BaAg₂SnSi (space group I4mm, #107) by DFT-LDA → mean density of states in a window of roughly ±0.2 eV centred on EF 0.368 states/eV per atom